Relaxed structures from a DFT study of these cases:
- tetrakis(tert-butoxo)hafnium adsorbed on amorphous InGaZnO4 with 6.9 OH per nm²
- the reaction O-H* + Hf(OtBu)4 → O-Hf(OtBu)3* + tBuOH (Hf(OtBu)4 = tetrakis(tert-butoxo)hafnium) on amorphous InGaZnO4 with 6.9 OH per nm²
- the reaction Hf(OtBu)4 → Hf(OtBu)3* + OtBu* (with one of the surface's OH pulled off it and onto the Hf in the product's settled form; Hf(OtBu)4 = tetrakis(tert-butoxo)hafnium) on amorphous InGaZnO4 with 6.9 OH per nm²

They can include metastable forms and reference structures, such as a clean host or a free molecule. Learned potentials proposed many of the starting structures, and made any amorphous part.

A slab (Ga24H28In24O110Zn24), relaxed in r2SCAN+rVV10 with the first 98 atoms held:
210
Lattice="15.4868 0 0 -0.1021 15.0352 0 0 0 35" pbc="T T F"
H 13.029 4.179 6.038
H 4.184 5.554 6
H 5.234 11.696 6.038
H 11.877 13.072 6
O 13.683 4.069 6.732
H 7.177 4.803 6.737
O 5.889 11.587 6.732
H 14.869 12.321 6.737
O 13.054 0.759 7.05
O 4.207 5.426 6.95
O 5.259 8.277 7.05
O 11.899 12.943 6.95
H 0.749 6.621 7.134
H 8.441 14.139 7.134
O 7.815 4.482 7.381
O 0.02 12 7.381
H 9.416 5.014 7.561
H 1.622 12.531 7.561
Zn 7.619 2.545 7.902
Zn 15.311 10.063 7.902
O 5.814 2.281 8.016
Zn 14.177 5.475 8.03
O 0.263 6.619 7.963
O 13.507 9.799 8.016
Zn 6.383 12.993 8.03
O 7.955 14.137 7.963
In 13.474 2.422 8.124
Zn 4.81 3.883 8.088
Ga 4.793 6.894 8.071
In 5.679 9.94 8.124
Zn 12.502 11.401 8.088
Ga 12.486 14.412 8.071
O 10.193 4.968 8.162
O 2.399 12.485 8.162
O 9.234 1.816 8.442
O 1.44 9.334 8.442
O 5.685 5.521 9.051
O 12.799 6.346 9.114
O 13.377 13.039 9.051
O 5.005 13.863 9.114
O 3.44 1.095 9.243
Ga 9.948 3.357 9.173
Zn 7.566 5.383 9.236
O 11.132 8.613 9.243
Ga 2.154 10.875 9.173
Zn 15.258 12.901 9.236
O 14.334 3.949 9.269
O 6.54 11.467 9.269
O 11.721 3.012 9.376
O 3.424 4.023 9.447
H 2.582 4.517 9.396
In 10.544 6.698 9.402
O 3.927 10.53 9.376
O 11.116 11.54 9.447
H 10.275 12.035 9.396
In 2.75 14.216 9.402
O 3.55 7.158 9.45
O 11.243 14.675 9.45
In 5.529 0.868 9.578
In 1.426 7.387 9.645
In 13.221 8.385 9.578
In 9.118 14.905 9.645
O 13.867 1.059 9.787
O 6.073 8.577 9.787
O 8.496 6.919 9.881
O 0.701 14.437 9.881
O 8.463 3.826 10.243
O 0.668 11.343 10.243
O 7.379 0.467 10.582
In 12.734 4.636 10.6
O 1.461 5.46 10.619
O 15.071 7.985 10.582
In 4.939 12.153 10.6
O 9.153 12.978 10.619
Ga 15.463 0.855 10.681
O 1.015 2.371 10.734
Zn 0.083 4.048 10.749
Ga 7.668 8.373 10.681
O 8.707 9.889 10.734
Zn 7.775 11.566 10.749
In 12.019 1.399 10.783
In 4.501 5.53 10.838
In 4.225 8.917 10.783
In 12.194 13.047 10.838
In 3.087 2.375 10.89
In 10.779 9.893 10.89
O 10.985 5.633 11.12
O 3.19 13.151 11.12
O 5.166 2.21 11.183
O 12.858 9.728 11.183
O 9.916 1.225 11.385
Zn 8.12 2.108 11.381
O 2.121 8.743 11.385
Zn 0.326 9.626 11.381
Zn 7.973 4.783 11.968
O 14.294 5.046 11.964
Zn 0.179 12.3 11.968
O 6.499 12.564 11.964
O 6.311 5.729 11.88
O 14.003 13.246 11.879
O 12.49 3.001 11.971
O 4.696 10.518 11.971
O 2.742 0.629 12.113
O 10.435 8.147 12.115
O 3.534 4.28 12.211
O 11.227 11.798 12.211
Zn 14.955 6.872 12.292
Zn 7.158 14.391 12.29
Ga 1.907 5.073 12.436
O 4.293 7.415 12.434
Ga 9.599 12.592 12.437
O 11.985 14.934 12.434
O 15.098 0.849 12.52
O 7.306 8.366 12.521
O 7.453 2.982 12.902
Ga 10.603 6.368 12.863
O 15.143 10.499 12.901
Ga 2.807 13.885 12.863
Ga 10.364 0.484 13.087
Ga 6.085 7.103 13.08
Ga 2.57 8.002 13.086
Ga 13.776 14.619 13.081
O 0.902 3.705 13.193
O 1.344 6.643 13.214
O 8.594 11.223 13.193
O 9.036 14.162 13.214
In 5.427 2.314 13.28
O 9.21 5.161 13.326
In 13.12 9.83 13.279
O 1.413 12.677 13.328
In 1.453 1.618 13.441
In 9.149 9.138 13.443
In 13.268 3.889 13.598
In 5.473 11.409 13.598
O 6.261 0.361 13.656
O 13.961 7.881 13.659
O 12.04 5.625 13.884
O 4.246 13.145 13.882
Zn 8.929 3.356 14.147
Zn 1.129 10.87 14.15
O 10.213 1.948 14.176
O 2.416 9.465 14.174
O 3.514 2.259 14.531
O 9.799 7.347 14.454
O 11.205 9.777 14.528
O 2.004 14.866 14.451
O 5.529 3.823 14.837
Ga 13.352 6.571 14.763
O 6.667 6.939 14.824
O 13.22 11.342 14.834
Ga 5.556 14.089 14.766
O 14.359 14.456 14.823
Ga 0.574 4.096 14.999
O 14.479 5.05 15.012
Ga 8.266 11.615 14.999
O 6.685 12.57 15.011
O 13.061 2.39 15.063
O 5.265 9.911 15.064
Zn 8.509 6.099 15.185
Zn 0.717 13.614 15.183
H 6.393 3.948 15.287
H 14.081 11.466 15.289
O 0.677 2.273 15.438
O 3.723 7.407 15.423
O 8.366 9.792 15.439
O 11.415 14.921 15.424
O 2.181 4.736 15.547
O 9.875 12.254 15.542
Ga 11.424 1.727 15.557
Ga 3.627 9.248 15.556
Zn 14.544 1.332 15.726
O 8.126 4.234 15.733
Zn 6.746 8.853 15.728
Ga 11.551 11.235 15.747
O 0.329 11.748 15.734
Ga 3.86 3.718 15.751
In 2.86 0.808 16.089
In 10.554 8.322 16.092
Zn 5.438 6.442 16.222
Zn 13.129 13.96 16.222
O 12.51 7.297 16.274
O 4.714 14.818 16.276
Ga 2.723 6.244 16.479
Ga 10.415 13.758 16.481
H 8.512 3.955 16.571
H 0.72 11.47 16.57
H 5.402 0.268 16.868
O 4.238 5.188 16.94
H 13.097 7.782 16.865
O 11.929 12.703 16.94
O 9.18 7.025 17.011
O 1.386 14.54 17.005
O 10.643 2.311 17.09
O 2.842 9.842 17.084
O 3.665 2.418 17.189
O 11.357 9.936 17.185
O 14.131 0.308 17.342
O 6.331 7.83 17.344
O 1.506 7.014 17.531
H 8.453 7.386 17.537
O 9.197 14.526 17.532
H 0.656 14.893 17.531
H 11.158 2.972 17.559
H 3.359 10.504 17.551
H 9.534 0.42 17.661
H 1.739 7.944 17.655
H 3.354 2.782 18.023
H 5.81 8.226 18.047
H 11.049 10.3 18.019
H 13.616 0.704 18.05

A slab (C16Ga24H64HfIn24O114Zn24), relaxed in r2SCAN+rVV10 with the first 98 atoms held:
267
Lattice="15.4868 0 0 -0.1021 15.0352 0 0 0 35" pbc="T T F"
H 13.029 4.179 6.038
H 4.184 5.554 6
H 5.234 11.696 6.038
H 11.877 13.072 6
O 13.683 4.069 6.732
H 7.177 4.803 6.737
O 5.889 11.587 6.732
H 14.87 12.321 6.737
O 13.054 0.759 7.05
O 4.207 5.426 6.95
O 5.259 8.277 7.05
O 11.899 12.943 6.95
H 0.749 6.621 7.134
H 8.441 14.138 7.134
O 7.815 4.482 7.381
O 0.02 12 7.381
H 9.416 5.014 7.561
H 1.622 12.532 7.561
Zn 7.619 2.545 7.902
Zn 15.311 10.063 7.902
O 5.814 2.281 8.016
Zn 14.177 5.475 8.03
O 0.263 6.619 7.963
O 13.507 9.799 8.016
Zn 6.383 12.993 8.03
O 7.955 14.137 7.963
In 13.474 2.422 8.124
Zn 4.81 3.884 8.088
Ga 4.793 6.894 8.071
In 5.679 9.94 8.124
Zn 12.502 11.401 8.088
Ga 12.486 14.412 8.071
O 10.194 4.968 8.162
O 2.399 12.485 8.162
O 9.234 1.816 8.442
O 1.44 9.334 8.442
O 5.685 5.521 9.051
O 12.799 6.346 9.114
O 13.377 13.039 9.051
O 5.005 13.863 9.114
O 3.44 1.095 9.243
Ga 9.948 3.357 9.173
Zn 7.566 5.383 9.236
O 11.132 8.613 9.243
Ga 2.154 10.875 9.173
Zn 15.258 12.901 9.236
O 14.334 3.949 9.269
O 6.54 11.467 9.269
O 11.721 3.012 9.376
O 3.424 4.023 9.447
H 2.582 4.517 9.396
In 10.544 6.698 9.402
O 3.55 7.158 9.45
O 3.927 10.53 9.376
O 11.116 11.54 9.447
H 10.275 12.035 9.396
In 2.75 14.216 9.402
O 11.243 14.676 9.45
In 5.529 0.868 9.578
In 1.426 7.387 9.645
In 13.221 8.385 9.578
In 9.118 14.905 9.645
O 13.868 1.059 9.787
O 6.073 8.577 9.787
O 8.496 6.919 9.881
O 0.701 14.436 9.881
O 8.463 3.826 10.243
O 0.668 11.343 10.243
O 7.379 0.467 10.582
In 12.734 4.636 10.6
O 1.461 5.46 10.619
O 15.071 7.985 10.582
In 4.939 12.154 10.6
O 9.153 12.978 10.619
Ga 15.463 0.855 10.681
O 1.015 2.371 10.734
Zn 0.083 4.048 10.749
Ga 7.668 8.372 10.681
O 8.707 9.889 10.734
Zn 7.775 11.566 10.749
In 12.019 1.399 10.783
In 4.501 5.53 10.838
In 4.225 8.917 10.783
In 12.194 13.047 10.838
In 3.087 2.375 10.89
In 10.779 9.893 10.89
O 10.985 5.633 11.12
O 3.19 13.151 11.12
O 5.166 2.21 11.183
O 12.858 9.728 11.183
O 9.916 1.225 11.385
Zn 8.12 2.108 11.381
O 2.121 8.743 11.385
Zn 0.326 9.626 11.381
Zn 7.973 4.783 11.968
O 14.294 5.046 11.964
Zn 0.179 12.3 11.968
O 6.499 12.564 11.964
O 6.315 5.732 11.874
O 14.002 13.254 11.876
O 12.479 3 11.971
O 4.684 10.525 11.971
O 10.431 8.142 12.121
O 2.754 0.631 12.15
O 3.536 4.278 12.21
O 11.232 11.806 12.207
Zn 14.953 6.873 12.292
Zn 7.135 14.38 12.256
Ga 1.91 5.074 12.436
O 4.298 7.413 12.426
Ga 9.605 12.593 12.432
O 15.103 0.83 12.526
O 7.305 8.372 12.519
O 11.974 14.936 12.469
O 7.459 2.977 12.902
Ga 10.603 6.368 12.864
O 15.141 10.504 12.901
Ga 2.825 13.887 12.876
Ga 10.359 0.513 13.054
Ga 6.091 7.101 13.087
Ga 2.58 7.996 13.089
Ga 13.772 14.611 13.102
O 0.907 3.707 13.188
O 1.346 6.643 13.213
O 8.625 11.237 13.214
O 9.046 14.175 13.202
In 5.44 2.286 13.285
O 9.218 5.155 13.319
In 13.107 9.841 13.281
O 1.423 12.685 13.316
In 1.445 1.62 13.462
In 9.144 9.137 13.451
In 13.258 3.874 13.607
In 5.448 11.393 13.615
O 6.304 0.344 13.655
O 13.953 7.885 13.657
O 12.038 5.623 13.881
O 4.269 13.178 13.912
Zn 1.149 10.862 14.127
O 10.193 1.908 14.202
Zn 8.923 3.349 14.16
O 2.428 9.458 14.181
O 3.528 2.229 14.534
O 9.784 7.354 14.479
O 11.187 9.806 14.499
O 1.937 14.863 14.497
Ga 13.357 6.563 14.755
O 6.685 6.913 14.817
O 13.18 11.382 14.814
Ga 5.65 14.067 14.797
O 5.558 3.752 14.875
O 14.256 14.408 14.861
O 13.038 2.332 15.029
Ga 0.573 4.091 14.996
O 14.471 5.038 15.01
O 5.265 9.865 15.049
Ga 8.315 11.617 15.025
O 6.684 12.49 15.004
H 8.352 14.79 14.957
Zn 0.633 13.602 15.127
Zn 8.512 6.071 15.171
H 6.41 3.892 15.336
H 14.031 11.545 15.265
O 0.644 2.273 15.419
O 3.733 7.379 15.398
O 8.395 9.795 15.447
Ga 11.37 1.839 15.632
O 2.189 4.706 15.552
Ga 3.634 9.219 15.568
O 9.917 12.328 15.595
Ga 11.531 11.271 15.749
O 0.367 11.743 15.708
Zn 14.523 1.335 15.767
Ga 3.874 3.691 15.763
O 8.184 4.223 15.77
Zn 6.772 8.868 15.77
O 11.424 0.013 15.904
O 8.305 14.735 15.923
In 2.94 0.75 16.082
In 10.595 8.336 16.085
Zn 5.448 6.467 16.241
O 12.538 7.28 16.284
O 4.803 14.812 16.302
Zn 13.007 14.103 16.403
H 8.749 3.92 16.498
Ga 2.743 6.219 16.468
H 0.786 11.46 16.529
Ga 9.901 14.007 16.464
H 5.508 0.323 16.822
H 13.15 7.77 16.848
O 10.62 2.951 16.861
O 4.257 5.17 16.926
O 9.158 7.106 17.047
O 2.789 9.83 17.064
O 12.059 12.599 17.074
O 1.406 14.616 17.119
O 3.672 2.387 17.196
H 14.202 9.609 17.249
O 11.232 9.996 17.172
H 11.29 3.466 17.32
O 14.171 0.369 17.417
O 6.179 7.928 17.358
O 1.539 7.037 17.503
H 15.058 0.039 17.639
H 1.796 7.971 17.551
H 7.304 13.503 17.647
H 8.361 0.857 17.736
H 9.447 6.609 17.818
H 6.989 7.66 17.812
H 3.415 10.049 17.761
H 14.702 12.023 17.848
H 1.737 14.065 17.835
H 11.873 10.016 17.927
H 3.303 2.74 18.011
H -0.009 8.99 18.307
C 14.435 9.306 18.277
O 9.907 13.763 18.331
H 13.822 8.446 18.569
C 7.542 13.391 18.706
C 8.629 0.693 18.779
H 0.581 11.426 18.822
C 15.002 11.677 18.839
H 7.763 12.344 18.919
H 9.537 1.259 18.995
Hf 11.51 12.35 19.038
H 9.62 8.737 19.138
C 8.739 14.251 19.092
C 14.163 10.465 19.236
O 12.785 10.792 19.165
H 6.663 13.683 19.286
H 7.826 1.085 19.409
H 12.904 1.056 19.467
H 14.845 12.489 19.546
O 10.092 11.255 19.814
H 11.226 8.847 19.896
H 7.722 10.109 19.994
H 14.79 14.715 20.043
C 10.151 8.87 20.083
O 12.382 13.601 20.191
C 12.534 0.941 20.488
H 11.446 1.021 20.477
C 9.028 14.113 20.58
C 14.481 10.047 20.668
C 9.758 10.209 20.708
H 9.893 8.044 20.751
H 0.047 9.78 20.778
C 8.249 10.241 20.941
H 9.222 13.078 20.853
H 9.884 14.724 20.858
H 13.873 9.187 20.954
C 12.878 14.625 21.041
H 12.929 1.753 21.102
H 8.162 14.466 21.143
C 14.403 14.565 21.052
H 14.254 10.87 21.349
H 7.946 11.196 21.375
H 14.748 13.601 21.432
H 7.944 9.442 21.62
H 14.908 0.314 21.695
H 11.588 10.423 21.83
C 10.512 10.426 22.019
C 12.343 14.382 22.449
H 10.24 11.39 22.454
H 11.253 14.412 22.463
H 10.283 9.642 22.744
H 12.663 13.4 22.804
H 12.82 0.104 23.14

A slab (C16Ga24H64HfIn24O114Zn24), relaxed in r2SCAN+rVV10 with the first 98 atoms held:
267
Lattice="15.4868 0 0 -0.1021 15.0352 0 0 0 35" pbc="T T F"
H 13.029 4.179 6.038
H 4.184 5.554 6
H 5.234 11.696 6.038
H 11.877 13.072 6
O 13.683 4.069 6.732
H 7.177 4.803 6.737
O 5.889 11.587 6.732
H 14.87 12.321 6.737
O 13.054 0.759 7.05
O 4.207 5.426 6.95
O 5.259 8.277 7.05
O 11.899 12.943 6.95
H 0.749 6.621 7.134
H 8.441 14.138 7.134
O 7.815 4.482 7.381
O 0.02 12 7.381
H 9.416 5.014 7.561
H 1.622 12.532 7.561
Zn 7.619 2.545 7.902
Zn 15.311 10.063 7.902
O 5.814 2.281 8.016
Zn 14.177 5.475 8.03
O 0.263 6.619 7.963
O 13.507 9.799 8.016
Zn 6.383 12.993 8.03
O 7.955 14.137 7.963
In 13.474 2.422 8.124
Zn 4.81 3.884 8.088
Ga 4.793 6.894 8.071
In 5.679 9.94 8.124
Zn 12.502 11.401 8.088
Ga 12.486 14.412 8.071
O 10.194 4.968 8.162
O 2.399 12.485 8.162
O 9.234 1.816 8.442
O 1.44 9.334 8.442
O 5.685 5.521 9.051
O 12.799 6.346 9.114
O 13.377 13.039 9.051
O 5.005 13.863 9.114
O 3.44 1.095 9.243
Ga 9.948 3.357 9.173
Zn 7.566 5.383 9.236
O 11.132 8.613 9.243
Ga 2.154 10.875 9.173
Zn 15.258 12.901 9.236
O 14.334 3.949 9.269
O 6.54 11.467 9.269
O 11.721 3.012 9.376
O 3.424 4.023 9.447
H 2.582 4.517 9.396
In 10.544 6.698 9.402
O 3.55 7.158 9.45
O 3.927 10.53 9.376
O 11.116 11.54 9.447
H 10.275 12.035 9.396
In 2.75 14.216 9.402
O 11.243 14.676 9.45
In 5.529 0.868 9.578
In 1.426 7.387 9.645
In 13.221 8.385 9.578
In 9.118 14.905 9.645
O 13.868 1.059 9.787
O 6.073 8.577 9.787
O 8.496 6.919 9.881
O 0.701 14.436 9.881
O 8.463 3.826 10.243
O 0.668 11.343 10.243
O 7.379 0.467 10.582
In 12.734 4.636 10.6
O 1.461 5.46 10.619
O 15.071 7.985 10.582
In 4.939 12.154 10.6
O 9.153 12.978 10.619
Ga 15.463 0.855 10.681
O 1.015 2.371 10.734
Zn 0.083 4.048 10.749
Ga 7.668 8.372 10.681
O 8.707 9.889 10.734
Zn 7.775 11.566 10.749
In 12.019 1.399 10.783
In 4.501 5.53 10.838
In 4.225 8.917 10.783
In 12.194 13.047 10.838
In 3.087 2.375 10.89
In 10.779 9.893 10.89
O 10.985 5.633 11.12
O 3.19 13.151 11.12
O 5.166 2.21 11.183
O 12.858 9.728 11.183
O 9.916 1.225 11.385
Zn 8.12 2.108 11.381
O 2.121 8.743 11.385
Zn 0.326 9.626 11.381
Zn 7.973 4.783 11.968
O 14.294 5.046 11.964
Zn 0.179 12.3 11.968
O 6.499 12.564 11.964
O 6.315 5.735 11.876
O 14.004 13.26 11.875
O 12.48 2.999 11.971
O 4.693 10.522 11.97
O 2.755 0.633 12.133
O 10.429 8.139 12.107
O 3.536 4.282 12.211
O 11.23 11.804 12.204
Zn 14.949 6.874 12.294
Zn 7.136 14.383 12.266
Ga 1.908 5.075 12.436
O 4.293 7.418 12.431
Ga 9.603 12.593 12.43
O 15.107 0.841 12.525
O 7.304 8.375 12.521
O 11.976 14.936 12.468
O 7.449 2.974 12.9
Ga 10.597 6.36 12.863
O 15.136 10.5 12.901
Ga 2.82 13.882 12.878
Ga 10.356 0.502 13.051
Ga 6.086 7.107 13.08
Ga 2.57 8 13.092
Ga 13.78 14.621 13.091
O 0.911 3.707 13.197
O 1.341 6.643 13.214
O 8.63 11.232 13.22
O 9.043 14.166 13.211
In 5.431 2.29 13.286
O 9.22 5.133 13.321
In 13.104 9.839 13.279
O 1.423 12.673 13.32
In 9.153 9.133 13.442
In 1.457 1.618 13.46
In 13.252 3.878 13.608
In 5.459 11.397 13.609
O 6.309 0.349 13.67
O 13.951 7.883 13.659
O 12.034 5.62 13.885
O 4.276 13.169 13.904
Zn 1.129 10.872 14.145
O 10.173 1.888 14.205
Zn 8.912 3.336 14.166
O 2.413 9.461 14.191
O 9.783 7.334 14.446
O 3.513 2.235 14.54
O 11.193 9.776 14.507
O 1.978 14.853 14.464
Ga 13.342 6.572 14.763
O 6.672 6.932 14.819
O 13.138 11.416 14.774
Ga 5.637 14.068 14.8
O 5.534 3.781 14.86
O 14.271 14.453 14.855
O 13.018 2.335 15.03
Ga 0.562 4.091 15
O 14.462 5.041 15.016
O 5.262 9.872 15.049
Ga 8.316 11.615 15.026
O 6.688 12.494 15.01
H 8.312 14.922 15.054
Zn 8.509 6.067 15.189
H 13.993 11.57 15.229
Zn 0.662 13.634 15.195
H 6.393 3.9 15.322
O 0.634 2.27 15.427
O 3.71 7.365 15.391
O 8.385 9.789 15.447
Ga 11.356 1.817 15.63
O 2.168 4.708 15.583
Ga 3.636 9.204 15.558
O 9.919 12.322 15.613
O 8.124 4.211 15.747
Zn 6.761 8.849 15.731
O 0.286 11.765 15.691
Zn 14.51 1.339 15.76
Ga 3.857 3.69 15.766
Ga 11.511 11.235 15.75
O 11.295 15.013 15.87
O 8.278 14.762 16.007
In 2.906 0.749 16.093
In 10.53 8.308 16.087
Zn 5.443 6.423 16.209
O 12.504 7.305 16.273
Zn 12.995 14.059 16.285
O 4.774 14.811 16.295
H 8.627 3.928 16.524
Ga 2.732 6.22 16.49
Ga 9.875 13.999 16.479
H 0.607 11.5 16.559
H 5.473 0.315 16.828
H 13.091 7.824 16.837
O 10.614 2.879 16.899
O 4.249 5.167 16.938
O 9.166 6.99 17.002
O 1.395 14.524 17.02
O 2.932 9.734 17.15
O 12.169 12.538 17.06
O 3.662 2.384 17.196
H 11.213 3.581 17.172
O 11.189 9.952 17.162
H 14.179 10.223 17.241
O 6.314 7.825 17.337
O 14.135 0.318 17.385
H 8.439 7.339 17.537
O 1.576 7.038 17.578
H 3.41 10.464 17.551
H 0.682 14.9 17.555
H 1.871 7.953 17.695
H 7.353 13.588 17.729
H 8.569 0.875 17.941
H 3.336 2.736 18.029
H 5.776 8.227 18.024
H 15.183 8.989 18.042
H 10.794 10.247 18.018
H 13.609 0.665 18.112
C 14.335 9.667 18.168
H 0.038 12.276 18.303
O 9.995 13.667 18.319
H 13.433 9.085 18.373
H 1.133 10.919 18.694
C 7.63 13.389 18.765
H 7.799 12.317 18.891
C 8.854 0.622 18.963
Hf 11.84 12.481 19.032
C 0.291 11.519 19.05
H 9.8 1.116 19.191
H 10.328 8.339 19.208
C 8.892 14.153 19.156
C 14.564 10.634 19.333
H 6.793 13.683 19.404
O 10.537 11.046 19.542
O 13.421 11.45 19.483
H 8.089 1.015 19.638
H 8.291 9.71 19.65
H 14.887 0.194 19.865
H 11.882 8.812 19.928
H 0.611 12.047 19.95
O 12.361 14.108 19.974
C 10.811 8.716 20.113
H 12.841 1.657 20.272
C 10.227 10.064 20.533
H 0.2 9.245 20.563
C 14.781 9.852 20.626
C 8.708 9.955 20.631
H 14.875 13.642 20.633
C 9.226 13.872 20.614
H 13.937 9.189 20.823
H 9.378 12.805 20.776
C 14.553 14.673 20.775
H 10.66 7.972 20.897
H 10.122 14.413 20.912
H 8.268 10.896 20.966
C 13.055 14.702 21.061
C 12.666 1.106 21.2
H 8.397 14.196 21.245
H 8.42 9.17 21.334
H 11.595 1.131 21.409
H 14.881 10.544 21.466
H 15.217 0.073 21.604
H 11.922 10.569 21.77
C 10.836 10.493 21.865
H 13.19 1.621 22.007
H 10.444 11.464 22.175
H 13.099 12.875 22.207
C 12.76 13.906 22.332
H 11.688 13.899 22.542
H 10.607 9.769 22.65
H 13.275 14.336 23.193
